Computed values

SrCa₂Cu in Cmcm | DFT (r2SCAN) | Sr 4d PDOS at EF (states/eV/Sr atom): 0.96 | Ca 3d PDOS at EF (states/eV/Ca atom): 0.61 | Cu 3d PDOS at EF (states/eV/Cu atom): 0.045
Ba₃Mg₇Zn₂ in R-3m | DFT (r2SCAN) | hyperbolic window width: 0.00 eV | avg. Im ε_inter for λ from 800 to 2500 nm: 40
Y4N3F in Cmmm | DFT (r2SCAN) | Im ε_inter at ħω = 3 eV: 2.2 | Im ε_inter at ħω = 5 eV: 3.8
TaWMo₆ in P4/mmm | DFT (r2SCAN) | 450 nm reflectance: 59 % | 550 nm reflectance: 57 % | 633 nm reflectance: 60 % | 650 nm reflectance: 60 %